HSE06 run on B11 TiAg (P4/nmm), Hf substituting for Ti, 1 in 16 finished: density of states within about 0.4 eV of the Fermi level = 0.316 states/eV per atom
rVV10 run on Al3As2Sb (Pmn21), (010) surface, 12.4 Å film finished: electron affinity = 4.3 eV
HSE06 run on Na2HOBr (P21/m), neutral vacancy on the Na sublattice (VNa) (4-fold site), 30 atoms/cell (remark: doubtful) finished: net spin moment of the cell = 1 μB
r2SCAN+D4 run on BaIn2Te4 (101) surface (P4/nbm), 5.4 Å thick film finished: electron affinity = 3.4 eV
PET-MAD-S 1.6 (machine-learned potential) run on KAsF6 (C2/m), (010) surface, 15.4 Å film finished: surface energy = 0.1 J/m²
PBEsol run on Mn2AuS4 (Fd-3m), neutral antisite Mn on the Au sublattice (MnAu), 28-site supercell, all Δμ = 0 relative to the elemental phases finished: formation energy = -0.5 eV
PET-OMat-S (machine-learned potential) run on GdTlSe2 (11-20) surface (R-3m), 4.1 Å thick film finished: surface energy = 0.4 J/m²
BEEF-vdW run on Ca2MgZn4Al3 (P-4m2), neutral vacancy on the Zn sublattice (VZn) (site 2 of 3), 30 atoms/cell finished: density of states within about 0.4 eV of the Fermi level = 0.454 states/eV per atom
r2SCAN+D3(BJ) run on MgOsO4 (010) surface (Cmmm), 9.7 Å thick film finished: surface energy = 1.0 J/m²
HISS+SOC run on ordered Sn0.125Si0.875C (Pmm2) finished: computed widest gap near the Fermi level = 2.250 eV, computed gap between filled and empty levels = 2.250 eV, shear modulus (Hill average) = 192.5 GPa, Young's modulus (Hill average) = 452.1 GPa, Poisson's ratio (Hill average) = 0.174, Vickers hardness (empirical estimate) = 29.07 GPa
PBEsol run on YIr2O6 (P-31m) (remark: not the ground state) finished: magnetic moment = 0.3 μB per atom
r²SCAN run on In7HgP4As4 (P1), intermediate defect pair (remark: doubtful: the cell, or its vacuum, may be too small for this result) finished: interaction energy of the pair (negative for attraction) = 0.094 eV
TM run on SrCaPdGa (Amm2) finished: density of states within about 0.2 eV of the Fermi level = 0.612 states/eV per atom, mean Fermi velocity = 4.581 10⁵ m/s
mTASK run on Cs2KInCl6 (110) surface (Fm-3m), 15.4 Å thick film finished: ionization energy = 7.0 eV
r²SCAN run on TaNbCN (R-3m), Bi substituting for Nb, 1 in 8 finished: lattice constant a = 3.175 Å, lattice constant c = 31.25 Å, mean distance from the doped site to its 6 nearest neighbours = 2.365 Å, change in volume per atom = 2.823 %
r2SCAN+rVV10 run on AuSn3Sb (001) surface (P21/c), 5.9 Å thick film finished: computed band gap = 0.0 eV
PBEsol run on LiNb2O4 (Pnnm), neutral vacancy on the Li sublattice (VLi), 28 atoms/cell finished: density of states within about 0.4 eV of the Fermi level = 0.530 states/eV per atom
optPBE-vdW run on Mg3Au2Zn2 (Cmmm) finished: formation energy = -0.4 eV per atom
PBEsol run on MgCu2SiSe3Te (010) surface (Cm), 16.3 Å thick film finished: ionization energy = 5.5 eV
r²SCAN run on rutile-type iridium dioxide (101) surface, 12.9 Å thick film finished: mean distance to the nearest neighbour = 1.939 Å, distance between the film's outermost nuclei = 11.81 Å, shortest distance between two atoms = 1.876 Å
r²SCAN run on Lu2Cu2In (P4/mbm), (100) surface, 3.6 Å film finished: surface energy = 1.4 J/m²
LDA run on ordered Cd0.2Zn0.8Se0.2S0.6Te0.2 (C2) (remark: doubtful: it includes the strain energy of another functional's geometry) finished: energy of mixing from CdZn4Se4Te and CdZn4S4Te in the Imm2 structure = 5.069 meV/atom
r²SCAN run on Cu2HgSiTeS3 (Cm) finished: formation energy = -0.4 eV per atom
PBEsol run on KFeAs (P4/nmm), (100) surface, 3.8 Å film finished: surface energy = 0.7 J/m²
mBEEF run on KAuCl2 (100) surface (C2/m), 12.2 Å thick film (remark: doubtful: it includes the strain energy of another functional's geometry) finished: surface energy = 0.1 J/m²
r²SCAN run on tetragonal STO (I4/mcm), Ti-site Lu (LuTi), 1-in-8 replacement finished: lattice constant a = 5.575 Å, lattice constant c = 7.954 Å, mean distance from the doped site to its 6 nearest neighbours = 2.126 Å, change in volume per atom = 3.224 %
r2SCAN+rVV10 run on RhPt2Cu8 (C2/m) (remark: doubtful: it includes the strain energy of another functional's geometry) finished: formation energy = -0.1 eV per atom
PET-OMat-S (machine-learned potential) run on Y7Ni2TeSe (Imm2) finished: transverse speed of sound in a polycrystal = 2.377 km/s, elastic Debye temperature = 267.8 K
vdW-DF3-opt1 run on SrZnIn3 (Fmm2) finished: density of states within about 0.4 eV of the Fermi level = 0.313 states/eV per atom
rev-vdW-DF2 run on Bi3SbS2Se2Te2 (Pm) finished: volume = 30 Å³ per atom
HSE06 run on cesium calcium iodide (R-3c), I-site Br (BrI), 1-in-18 replacement (remark: doubtful: the cells may differ in a second way, such as a distortion that only some of them made, so their differences needn't come from the stated change) finished: lattice constant a = 8.736 Å, lattice constant c = 21.18 Å, change in volume per atom = -1.411 %
HSE06 run on LaPdP (P63/mmc), Pd-site Pt (PtPd), 1-in-8 replacement (remark: doubtful) finished: density of states within about 0.4 eV of the Fermi level = 0.210 states/eV per atom